- bare β-Si3N4 (10-10) surface, surface Si atom (bonded to 3 N, and to O of the adsorbate; 0.5 Å above the adsorbate-free surface's top heavy atom) beside intact adsorbed acetic acid, 0.76 nm⁻² coverage: r²SCAN ΔSCF on r²SCAN+rVV10 geometries (remark: its lab check passed, but had no case like this; at best metastable, as a reacted form is lower; a bond of the surface opens) E_B(Si 2p3/2) (adsorbate-free surface E_vac = 0, calibrated to one experimental line) 107.60 eV, binding energy offset of the silicon 2p3/2 photoemission peak from the substrate's own peak 0.21 eV, initial-state contribution to the Si 2p3/2 core-level shift relative to the substrate peak -0.02 eV, Si 2p3/2 core-level shift from the substrate line (final-state part only) 0.23 eV
- quartz-type germanium dioxide, interstitial Cl, in the most stable geometry along its diffusion pathway: PBEsol (remark: a rival form or path lies close; not checked against measurements) defect relaxation volume in charge state -1 at E_F = E_VBM 34.5 Å³, relaxation volume (charge state -1, electron reservoir at the CBM) 29.5 Å³
- non-crystalline Ga-Zn oxide of metal composition Ga:Zn = 1:1, O atom (of a hydroxyl; neighbours Zn at 2.05 Å (which has 4 O), Ga at 2.08 Å (5 O), Zn at 2.15 Å (4 O); H at 0.978 Å; 0.98 Å from the defect) at interstitial H (charge +1; as a hydroxyl; nearest metals Zn at 2.4 Å, Ga at 2.4 Å, Zn at 2.4 Å, Ga at 2.6 Å and Zn at 3.0 Å), spectral broadening 1 eV, measured ZnO peak used as the energy calibration standard: r²SCAN with a full core hole (remark: such values missed their lab check; a learned potential made the glass) oxygen K-edge photoabsorption onset (defined by σ reaching 0.25 Mb) 534.01 eV, absorption-weighted mean photon energy ⟨E⟩ at the O K edge from 528 to 548 eV 539.16 eV, O K-edge absorption peak energy (single peak) 536.5 eV
- interstitial O at the Σ5 (210)[001] symmetric tilt grain boundary in diamond-cubic Si, charge 0, one solute atom per 0.99 nm²: DD-PBE0 (remark: not checked against measurements) lowest segregation energy, referenced to an interstitial site in bulk Si (negative values favour segregation) -0.77 eV
- HfO2 (space group Pca21), N on O's site next to Ti on Hf's site, charge 0, spin 1/2, on the O site with 3 Hf at a mean 2.10 Å, about C1 symmetry, nucleus: O with 3 Hf at 2.04 to 2.15 Å, 2.86 Å from the atom with the most spin: DD-PBE0 on HSE06 geometries (remark: this charge is never the stable one; the electron may be partly the host's own) ¹⁷O A_iso -6.74 MHz, A_dip(¹⁷O) (A∥ = A_iso + 2A_dip) -3.15 MHz, ¹⁷O C_Q 2.00 MHz, local spin population from Voronoi analysis 0.017 electrons
- clean (100) surface of TiN, Si atom (in CH3Cl2Si; bonded to C and 2 Cl, and to Ti of the surface) of reacted SiMeCl3 (split into CH3Cl2Si (on Ti) and Cl (on Ti)), 0.86 nm⁻² coverage: r²SCAN ΔSCF on r²SCAN+rVV10 geometries (remark: not checked against measurements; other products may be lower) core-level Si 2p3/2 binding-energy shift (relative to Si bonded to C and 3 Cl in gaseous SiMeCl3, after adding the adsorbate-free surface's work function) -5.23 eV, initial-state part of the Si 2p3/2 shift (relative to Si bonded to C and 3 Cl in gaseous SiMeCl3, after adding the adsorbate-free surface's work function) -2.72 eV, final-state (screening) part of the Si 2p3/2 shift (relative to Si bonded to C and 3 Cl in gaseous SiMeCl3, after adding the adsorbate-free surface's work function) -2.51 eV
- non-crystalline In-Zn oxide of metal composition In:Zn = 1:3, O atom (bonded to 2 In and 2 Zn; 2.75 Å from the defect) at an O vacancy with one H 3.7 Å away (charge -1; as H on metal; the missing O was bonded to 4 Zn; the metals nearest to the vacant site are Zn at 1.3 Å, Zn at 1.7 Å, Zn at 1.7 Å, Zn at 2.8 Å and In at 3.3 Å): LAK on r²SCAN geometries (remark: such values missed their lab check; a learned potential made the glass; it may ionize in a larger cell; metals trap two of the electrons, and in HSE06 such forms are almost never as stable as charge +1; includes a lasting rearrangement of the glass) C_Q(¹⁷O) -1.73 MHz
- (CH3)2NNH2* → N(CH3)2* + NH2* over Ru(0001) precovered with acetylacetonate at 2.5 nm⁻², 1.59 nm² cell, acac: acetylacetonate: r²SCAN+rVV10//rev-vdW-DF2 (remark: the same calculation in rev-vdW-DF2 missed its lab check on clean surfaces' barriers; any barrier to entering the layer is left out) apparent activation barrier, referenced to the gas-phase reactant -0.69 eV
- non-crystalline WO3, reaction W-O + HCl → W-Cl + H-O of one molecule with one W-O bond, at a typical 1.69 Å W–O bond, attacked W bonded to 5 O, leaving O bonded to 1 W: r²SCAN+rVV10 (remark: barely checked against measurements; a learned potential made the glass; its cells are open ones, with large voids; probably about 0.2 eV too low, to judge by coupled cluster on molecules; the search is unsure in glasses with a metal; the attacked bond doesn't fully break) E(TS) − E(free molecule) − E(empty glass) 0.52 eV, activation energy relative to the molecule's lowest-energy state next to the bond 0.50 eV
- α-quartz silica (space group P3_221), interstitial Ir, charge state +3: r²SCAN average Bader charge of 2 O atoms 2.0 Å from the defect center -1.45 e, average Bader charge of 2 O atoms 2.1 Å from the defect center -1.45 e, average Bader charge of 2 O atoms 2.2 Å from the defect center -1.49 e, average Bader charge of 4 Si atoms 2.8 Å from the defect center 3.22 e, average Bader charge of 2 Si atoms 3.5 Å from the defect center 3.22 e, average Bader charge of 2 O atoms 3.5 Å from the defect center -1.60 e
- gas-phase reaction of cobalt acetylacetonate, Co(acac)2, with atomic oxygen to form Co(CH3C(O)CHC(CH2)O)(acac) and OH, acac: acetylacetonate: transition-state theory with Eckart tunneling on PBE0-D3(BJ)//ωB97X-D3(BJ) (remark: not checked against measurements; the pair may be trapped as a complex) log10 of the rate constant in cm³ molecule⁻¹ s⁻¹ (100 °C, sextet path, high-pressure limit) -12.7, log10 of the rate constant in cm³ molecule⁻¹ s⁻¹ (200 °C, sextet path, high-pressure limit) -12.6, log10 of the rate constant in cm³ molecule⁻¹ s⁻¹ (300 °C, sextet path, high-pressure limit) -12.5, log10 of the rate constant in cm³ molecule⁻¹ s⁻¹ (400 °C, sextet path, high-pressure limit) -12.4
- reaction Co(iPr-dad)2* → Co(iPr-dad)* + iPr-dad* on Si-terminated CoSi2(111) precovered with 5.4 Cl per nm², 1.49 nm² cell, iPr-dad: 1,4-diisopropyl-1,4-diazabutadiene: RPBE//rev-vdW-DF2 (remark: DFT didn't follow the whole path; the reactant is unbound in this method, so this means little) E_TS − E_IS, with the adsorbed reactant as initial state 1.89 eV
- α-alumina (space group R-3c), Ca-on-Al substitution adjacent to a Zr-on-Al substitution, charge +2, spin 1, about C1 symmetry, nucleus: Al with 6 O at 1.80 to 2.03 Å, 1.97 Å from the atom with the most spin, mean of 2 alike: HSE06 (remark: the isotropic part lacks core polarization) isotropic ²⁷Al HFCC -8.02 MHz, ²⁷Al anisotropic hyperfine constant b (A∥ = a + 2b) -0.31 MHz
- amorphous In-Ga-Zn oxide (In:Ga:Zn = 2:1:3), O atom (bonded to 1 In, 1 Ga and 2 Zn; 3.69 Å from the defect) at an O vacancy holding two H (charge +2; as one H on metal and a hydroxyl; the missing O was bonded to 4 In; nearest metals In at 2.2 Å, In at 2.2 Å, In at 2.5 Å, Zn at 3.0 Å and In at 3.1 Å): LAK on r²SCAN geometries (remark: such values missed their lab check; a learned potential made the glass; includes a lasting rearrangement of the glass) C_Q(¹⁷O) 1.36 MHz
- HfZrO4 (space group Pc), interstitial N, net spin 1 μB at charge 0 and 0 μB at charge -1: DD-r²SCAN (remark: such values missed their lab check) lattice relaxation energy in charge state 0, starting from the relaxed structure of charge state -1 1.83 eV, lattice relaxation energy in charge state -1, starting from the relaxed structure of charge state 0 1.72 eV
- amorphous indium gallium zinc oxide with an atomic ratio of In:Ga:Zn = 2:3:1, O atom (bonded to 3 In at 2.05 to 2.16 Å), defect-free quenched configuration #5: r²SCAN with semicore states (remark: such values missed their lab check; a learned potential made the glass) C_Q(¹⁷O) 4.08 MHz
- Ge vacancy near the SiO2/strained Si0.5Ge0.5(001) interface (in-plane lattice parameter of Si), 6.2 Å deep in Si0.5Ge0.5 from interface 2, site coordinated by 2 Ge and 2 Si: TASK (remark: one site in one model; one charge is only metastable; not converged with the cell's size; the same calculation in HSE06 missed its lab check) thermodynamic charge-state transition energy (+1/0) from the valence band top of Si0.5Ge0.5 -0.47 eV
- diffusion of zirconium along the Σ3 (112)[1-10] symmetrical tilt grain boundary in face-centered cubic copper: r²SCAN (remark: this method missed its lab check) migration barrier of the Zr_Cu–V_Cu complex in the [1-10] direction 0.79 eV, migration barrier of the Zr_Cu–V_Cu complex in the [11-1] direction 1.42 eV, barrier to zirconium migration by an interstitial or interstitialcy mechanism along [1-10] 0.86 eV, barrier to zirconium migration by an interstitial or interstitialcy mechanism along [11-1] 1.39 eV
- TiSi2 (space group Fddd), randomly placed Re atoms on Ti sites, 11.9 per 100 lattice sites, or 36% of the Ti sites: r²SCAN on PBEsol geometries estimated relative weight of Ti states in the Fermi-level PDOS 55 %, estimated relative weight of Si states in the Fermi-level PDOS 15 %, estimated relative weight of Re states in the Fermi-level PDOS 30 %
- non-crystalline In-Ga oxide of metal composition In:Ga = 3:1, In atom (neighbours O at 2.08, 2.09, 2.11, 2.19 and 2.26 Å; nearest metal In at 3.16 Å; 2.41 Å from the defect) at interstitial H (charge +1; as a hydroxyl; nearest metals In at 2.4 Å, In at 2.4 Å, In at 2.8 Å, In at 2.9 Å and In at 2.9 Å): r²SCAN (remark: not checked against measurements; a learned potential made the glass; without the cell's charged background, about 0.2 eV higher per unit of positive charge; with the core hole its sign may differ) initial-state chemical shift of the In 1s binding energy from its mean in the defect-free film 0.28 eV, In 1s binding energy shift in the initial-state approximation, relative to the same atom without the defect 0.34 eV
- RuSi (ruthenium monosilicide) (space group Pm-3m), vacancy-mediated migration of Pt, Ru-substitutional, in a pair with V_Ru, rich limits at Δμ_i = 0 or zero vacancy formation energy, whichever is reached first, without other compounds: PBEsol on r²SCAN geometries (remark: the same calculation in r2SCAN missed its lab check; may not be converged with the cell's size; an upper bound; diffusion in real samples may be far faster) Q with thermal equilibrium vacancies (Ru-rich limit) 5.15 eV, Q with thermal equilibrium vacancies (Si-rich limit) 4.23 eV
- transition state of the gas-phase ligand exchange Sc(MeCp)3 + AlCl3 → Sc(MeCp)2Cl + Al(MeCp)Cl2, singlet channel, step 1 out of 2: ωB97X-D3(BJ) aluminum–carbon distance for the bond that the reaction forms 2.06 Å, Al-C MBO (bond formed on reaction) 0.79
- cyclo[CH(O)CHCH2CH2CHCH]* + O* → cyclo[CH(O)CHCHCH2CHCH]* + OH* on Ir(100): r²SCAN+rVV10//rev-vdW-DF2 (remark: the same calculation in rev-vdW-DF2 missed its lab check) activation energy E_a (reference: reactants adsorbed separately) 1.24 eV
- c-indium oxide, Y-on-In substitution, In sublattice position coordinated by 6 O atoms, mean separation 2.19 Å, total spin magnetization 1 μB (charge state +1), 0 μB (charge state 0): HISS (remark: such barriers missed their lab check, and real ones can be far lower) ΔE_b for electron capture, q = +1 (classical, from potential energy curves along the configuration coordinate) 0.40 eV
- aqueous species GeOCl(OH)²⁻, trigonal-pyramidal coordination, total spin 0: B3LYP-D4/C-PCM with 12 explicit outer waters av. Ge–Cl bond distance 2.695 Å, average Ge–O(oxo) bond length 1.774 Å, average Ge–OH bond length 1.917 Å, number of solute–outer water hydrogen bonds with the solute as donor 1, no. of H-bonds accepted from outer H₂O 7
- RhAl (rhodium aluminide) (space group Pm-3m), vacancy-mediated migration of Ta, Rh-site substitutional–vacancy pair, vacancy also on the Rh site: optB86b-vdW on r²SCAN geometries (remark: not checked against measurements) solute–vacancy binding energy (positive = attractive) 0.13 eV
- gas-phase ion-pair formation e⁻ + Zn(NMe2)2 → Zn(NMe2)⁻ + NMe2⁺ (rearranged) + e⁻: B2GP-PLYP-D3(BJ)//ωB97X-D3(BJ) (remark: not checked against measurements) 0 K thermochemical limit for the reaction 7.36 eV
- F-covered Pd(111) (1.0 F atoms per nm² on the terrace), etch step *PdF + *F → PdF2(g) (the Pd is an adatom, and takes F from the terrace), 1.05 nm^2 surface supercell: r²SCAN+rVV10 (remark: r2SCAN+rVV10's magnetism here may be an artefact; the saddle may be that of another motion) r(Pd-F) at the TS, bond formed 2.93 Å, r‡(Pd-F), shorter of two cleaved bonds 2.26 Å, r‡(Pd-F), longer of two cleaved bonds 2.43 Å, lower bound for the TS imaginary mode (magnitude) 81 cm-1
- layered hexagonal (held flat) AlN with Ca on 16.7% of the cation sites and Si on 16.7% of the cation sites, clamped to the wurtzite phase's (0001) plane at +2% biaxial strain, one quasi-random Al32Ca8Si8N48 cell: PBEsol (remark: the same calculation in HSE06 missed its lab check) computed E_g (counting any defect levels) 2.38 eV
- 4H-silicon carbide, F-on-C substitution adjacent to a C vacancy, both on k sites of C, spin moment 1 μB in charge state +2 and 0 μB in charge state +1, metastable in charge state +1: HISS + one-dimensional multiphonon theory with HSE06 coupling (remark: such values missed their lab check badly, and real capture can be far faster) direct multiphonon-emission cross section for valence-band hole capture at 300 K, q = +1 2.1e-22 cm²
- W-O bond breaking by H2O in the water-solvated WO2(OH)-OWO2OH cluster model of WO3, hydrolytic cleavage in neat water with 2 additional explicit waters: PBE0-D3(BJ)/SMD//B3LYP-D4 (remark: this method missed its lab check; in ωB97M-V/SMD it lies below a neighboring minimum, so is no barrier from that side; includes the metal's uptake of water; the metal may hold too few waters; forms with a further bridge, which can be much lower, were left out) ΔG_TS relative to the free reactants for W–O bond scission at 25 °C 1.0 kJ/mol
- Zr(N(CH3)2)4(g) + 2 SiH3CH3(g) → ZrSi2(s) + 4 CH3NCH2↑ + 4 H2↑ + 2 CH4↑: r²SCAN+rVV10//rev-vdW-DF2 (remark: this method missed its lab check, putting depositions too far uphill) electronic energy of reaction 4.26 eV, Gibbs reaction energy at 200 °C, all gases at 1 bar each -0.54 eV, Gibbs reaction energy at 300 °C, all gases at 1 bar each -1.41 eV, Gibbs reaction energy at 400 °C, all gases at 1 bar each -2.28 eV